Simulation summary

- VCrB4 (space group Pmma): rVV10+SOC density of states N(E) averaged over approximately EF ± 0.4 eV 0.532 states/eV per atom, largest atomic spin magnetic moment 1.226 μB, maximum on-site orbital magnetic moment (absolute value) 0.019 μB
- ScCu2Zn (space group Fm-3m): LDA (VWN) density of states N(E) averaged over approximately EF ± 0.4 eV 0.561 states/eV per atom
- UAuSb2 (space group P4/nmm), +3% (001) biaxial strain, out-of-plane dimension fixed: DFT-PBEsol density of states N(E) averaged over approximately EF ± 0.4 eV 1.739 states/eV per atom, mean in-plane stress σ∥ (positive = tensile) 5.529 GPa
- Hf4Se7Te (space group P3m1): r2SCAN+D3(BJ) density of states N(E) averaged over approximately EF ± 0.4 eV 0.152 states/eV per atom
- ScZrP2 (space group P4/mmm): DFT-PBEsol density of states N(E) averaged over approximately EF ± 0.4 eV 0.341 states/eV per atom, relative energy E_rel (reference: R-3m ordering) 0.690 meV atom⁻¹
- ordered Ba0.5Sr0.5Co2P4 (space group P4/mmm), +3% biaxial strain parallel to (001): DFT (LDA) density of states N(E) averaged over approximately EF ± 0.4 eV 0.538 states/eV per atom, mean in-plane stress σ∥ (positive = tensile) 6.464 GPa
- TiMo2 (space group P63/mmc): rev-vdW-DF2 density of states N(E) averaged over approximately EF ± 0.4 eV 0.812 states/eV per atom
- PtCo5Al6 (space group Cmmm), under an applied pressure of 4 GPa: DFT-r2SCAN density of states N(E) averaged over approximately EF ± 0.4 eV 0.365 states/eV per atom, electron spin polarization in an energy window around EF 44.65 %, largest atomic spin magnetic moment 0.692 μB
- SnTe2 (space group Pa-3), -3% biaxial strain in the (111) plane: DFT-r2SCAN (remark: doubtful) density of states N(E) averaged over approximately EF ± 0.4 eV 0.453 states/eV per atom
- Cu3AgO4 (space group Pmmm): DFT-HSE06 (remark: doubtful: the average over energy may be far from the value at the Fermi level itself, and can even change the other way) density of states N(E) averaged over approximately EF ± 0.4 eV 0.359 states/eV per atom
- Pt2NiAgTi8 (space group P2/m): DFT-HSE06 density of states N(E) averaged over approximately EF ± 0.4 eV 0.805 states/eV per atom
- Al4Zr2C5 (space group R-3m), +1% strain applied along the [1-100] axis: DFT-PBEsol density of states N(E) averaged over approximately EF ± 0.4 eV 0.175 states/eV per atom, E_strained − E_unstrained 1.187 meV atom⁻¹, uniaxial stress (tension positive) 3.258 GPa